First-principles data

formula; space group; system; measured; method; remark; result
TiHfZn4; F-43m, cubic; -; -; r²SCAN-L; doubtful: differences from other cells or methods may come from unequal k-meshes, smearings or other settings; maximum local spin moment 1.164 Bohr magnetons
MnGa2S4; I-4; -; -; r²SCAN+SOC; -; "maximum local spin moment 4.390 Bohr magnetons; maximum absolute local orbital moment 0.001 Bohr magnetons"
Mg2TiNbO6; R3; -; -; HISS; -; maximum local spin moment 0.765 Bohr magnetons
K2MoF5; P4/mmm, tetragonal; -; -; TASK; not the ground state; maximum local spin moment 2.676 Bohr magnetons
Ba2RuInO6; Fm-3m, cubic; +1.5% biaxial strain parallel to (111), zero out-of-plane strain; -; r²SCAN+D3(BJ)-ATM; not the ground state; "maximum local spin moment 1.772 Bohr magnetons; E_strain 6.955 meV atom⁻¹; average of the two in-plane principal stresses (tension taken as positive) 5.199 GPa"
K2MnCl5Br; I4mm, tetragonal; -; -; r²SCAN0; -; maximum local spin moment 3.393 Bohr magnetons
MnS; Cmc21, orthorhombic; -; MnS (α, Fm-3m): ordered moment 5 μB (for Mn, 4.2 K); PBEsol+SOC; -; "maximum local spin moment 3.870 Bohr magnetons; maximum absolute local orbital moment 0.005 Bohr magnetons"
Rb2CuF5; P4/mmm; -; -; r2SCAN meta-GGA; not the ground state; maximum local spin moment 1.221 Bohr magnetons
HfVI6; C2/m, monoclinic; biaxially strained by +1.5% in the (0001) plane; -; mBEEF; -; maximum local spin moment 2.565 Bohr magnetons
GdScO2; R-3m; at 4 GPa; -; HSE06 hybrid DFT; -; maximum local spin moment 6.842 Bohr magnetons
CdI2-type VI2; P-3m1, trigonal; -; -; HSE06+D3(BJ); -; maximum local spin moment 2.696 Bohr magnetons
MgVO3; Cmcm, orthorhombic; -3% uniaxial strain parallel to [001]; -; AM05; -; maximum local spin moment 0.973 Bohr magnetons